First-principles data

r2SCAN predicts that RuNa₄O₄ (I4/m) has a calculated E_g^dir of 0.70 eV.
r2SCAN predicts that Bi₁₆O₂₅ (I4̄2m) has a ΔE_f of -1.2 eV per atom.
a fit to the RPA's screening (on r2SCAN's bands) gives HgGe₂O₅ (P1̄) a range-separation parameter μ of 1.42 Å⁻¹.
r2SCAN gives a boron interstitial defect in Ga₃ZnCa₂ (Cm) a binding energy (BE) of one additional B atom of -1.78 eV, an effective volume of one added boron atom of 8.4 Å3 and a net cell magnetic moment change ΔM for one added B atom of 0.00 μB.
r2SCAN predicts that In₄Pt₄Dy (P6₃/mmc) has a mean atomic volume of 20 Å³/atom.
r2SCAN+rVV10 predicts that Sn3Si (P-4m2) has a shear modulus of elasticity of 32 GPa and a modulus of elasticity in tension of 80 GPa.
r2SCAN+rVV10 predicts that In₂Sc₄N (I4/mmm) has a ΔE_f of -1.0 eV per atom.
HSE06 gives MnLaSbO₆ (P312) a calculated E_g^dir of 4.48 eV, a mass density of 5.79 g cm⁻³ and an energy above the lowest-energy combination of other phases of -43 meV atom⁻¹.
r2SCAN predicts that Y₂LiSi₂ (P4/mbm) has a mean atomic volume of 22 Å³/atom.
r2SCAN+rVV10 gives CuHfSi₂ (P4/nmm) a mass density of 8.28 g cm⁻³, an energy above the lowest-energy combination of other phases of 7 meV atom⁻¹, a cohesive energy per atom of 5.61 eV per atom and a total DOS at the Fermi energy of 0.34 per eV per atom.
r2SCAN predicts that Mg₂BaO₃ (Immm) has a mass density of 4.91 g cm⁻³, an energy above the lowest-energy combination of other phases of 48 meV atom⁻¹ and a cohesive energy per atom of 5.19 eV per atom.
PBEsol predicts that the Mg₂GeN₂(001) surface (P4₂/mbc) has a γ_surf of 0.9 J/m².
r2SCAN gives the AuYTe₂(101̄) surface (Cm) (remark: may be polar) a γ_surf of 0.4 J/m².
r2SCAN gives interstitial C in Hf5Si3N (P63/mcm) a binding energy (BE) of one additional C atom of -1.24 eV, an effective volume of one added carbon atom of 8.1 Å3 and a net cell magnetic moment change ΔM for one added C atom of 0.00 μB.
r2SCAN predicts that a zinc interstitial defect in Ti₂Ge₃Si (Pmma) has a binding energy (BE) of one additional Zn atom of -3.48 eV, a voltage for inserting one zinc atom of -1.74 V, an effective volume of one added zinc atom of 21.3 Å3 and a net cell magnetic moment change ΔM for one added Zn atom of 0.00 μB.
Measurements on RuSc (Pm-3m) find a Young's modulus of 155 GPa (B2). PBEsol gives B2 RuSc (Pm3̄m) a shear modulus of elasticity of 59 GPa and a modulus of elasticity in tension of 157 GPa.
r2SCAN+rVV10 predicts that In15RhGe16Te48 (P312) has a ΔE_f of -0.3 eV per atom.
G0W0 from r2SCAN predicts that cristobalite-type BPO₄ (I4̄) has an offset of the lowest direct bandgap above the fundamental bandgap in one-shot GW before excitonic corrections of 0.26 eV.
r2SCAN predicts that VLuO₄ (Cmcm) has a shear modulus of elasticity of 42 GPa and a modulus of elasticity in tension of 108 GPa.
r2SCAN+rVV10 gives BiAg₃Te₄ (C2/m) an elongation ratio of the Wulff shape of 1.03, an equilibrium crystal shape (ECS) flatness of 1.07, a surface area fraction of the dominant form on the equilibrium crystal shape of 35 %, a weighted surface energy γ̄ (Wulff shape) of 0.464 J/m², a formation energy at a particle size of 5 nm of 0.013 eV per atom and an ECS sphericity of 0.94.
r2SCAN predicts that the InAuHo(112̄1) surface (P6̄2m) has a H adsorption energy (r2SCAN) of -0.618 eV, a *CO adsorption energy ΔE from r2SCAN of -1.32 eV and an E_ads(H) − E_ads(CO) (r²SCAN) of 0.70 eV.
r2SCAN predicts that Mn₃Sc₂Si (P6₃/mmc) (without spin polarization) has a ΔE_f of -0.2 eV per atom.
Experiment gives HgCu2SiSe4 (Pmn21) a density of 6.248 g/cm³ (wurtz-stannite, 300 K, X-ray). HSE06 predicts that HgCu₂SiSe₄ (Pmn2₁) has a calculated E_g^dir of 1.08 eV, a mass density of 6.11 g cm⁻³ and an energy above the lowest-energy combination of other phases of -24 meV atom⁻¹.
HSE06 gives IrS₄ (C2/m) a calculated band gap of 2.1 eV.